Computed values

| Crystal | Space group | Functional | Net magnetic moment [μB/atom] |
|---|---|---|---|
| BN | F-43m | r²SCAN | 0.0 |